We ran PBE0 on a defect pair of a titanium-on-hafnium substitution and an aluminum-on-hafnium substitution (Ti_Hf–Al_Hf) in monoclinic hafnium oxide and found that its pairing energy (Al_Hf^{×} + Ti_Hf^{×} → (Al_Hf–Ti_Hf)^{×}, positive if bound) is 0.16 eV, its pairing energy (Al_Hf′ + Ti_Hf^{×} → (Al_Hf–Ti_Hf)′, positive if bound) is 0.13 eV, its pairing energy (Al_Hf′ + Ti_Hf′ → (Al_Hf–Ti_Hf)′′, positive if bound) is -0.12 eV and its pairing energy (Al_Hf′ + Ti_Hf′′ → (Al_Hf–Ti_Hf)′′′, positive if bound) is -0.20 eV.